* ferroelectric orthorhombic hafnia, complex formed by a titanium-on-hafnium substitution and a zirconium-on-hafnium substitution, charge -1, spin 1/2, about C1 symmetry, nucleus: O with 2 Hf at 2.02 to 2.10 Å and 1 Ti at 2.10 Å, 2.1 Å from the atom with the most spin: DD-PBE0 on HSE06 geometries (remark: the electron may be partly the host's own) ¹⁷O isotropic hyperfine coupling constant 2.91 MHz, uniaxial hyperfine constant b of the oxygen-17 nucleus (A∥ = a + 2b) -1.41 MHz, quadrupolar coupling constant χ of oxygen-17 1.52 MHz, site spin magnetisation (Voronoi-cell integration) 0.008 electrons
* cleavage of the Si–N bond of the silicon nitride cluster model Si(OH)$_{3}$-NH$_{2}$ by H$_{3}$PO$_{4}$ in aqueous solution, 6 further explicit waters, etchant at 1 mol/L, associative path: ωB97M-V/SMD//B3LYP-D4 (remark: this method missed its lab check) relative Gibbs energy of the pre-reactive complex (25 °C, separated reactants as zero) -3.9 kJ mol⁻¹, ΔG$_{IM}$ relative to the sum of the isolated reactants (adduct intermediate, T = 25 °C) -22.5 kJ mol⁻¹, ΔG$_{TS2}$ relative to the free reactants (Si-N breaking, T = 25 °C) 4.3 kJ mol⁻¹, G$_{rel}$ of the product complex (25 °C, reference: infinitely separated reactants) -64.7 kJ mol⁻¹
* hexagonal La2O3 (space group P-3m1), vacancy of O next to interstitial H, charge +1, on the O site with 6 La at 2.73 Å: r²SCAN (remark: the H fills the vacancy) average Bader charge of 6 La atoms 2.8 Å from the defect center 2.06 e, average Bader charge of 6 O atoms 3.1 Å from the defect center -1.37 e, average Bader charge of 3 O atoms 3.9 Å from the defect center -1.44 e, average Bader charge of 6 O atoms 5.1 Å from the defect center -1.36 e
* H-terminated Ge(100)-(2×1) (one H per dimer atom), etch step (*Ge)2(*GeH)GeH + HF(g) → (*Ge)2GeHF + *GeH2 (HF breaking the Ge-Ge dimer bond), 1.28 nm² cell: rev-vdW-DF2//r2SCAN+rVV10 (remark: r2SCAN+rVV10 missed its lab check on barriers) E$_{a}$ (from the adsorbed state) 1.28 eV